1. an extra La atom in amorphous CaMgSi2O6, charge +2, mean over cells' lowest sites: r2SCAN (remark: this method missed its lab check; a learned potential made the glass; charge or spin leaves the guest in some cells) distance between La and the closest atom 2.28 Å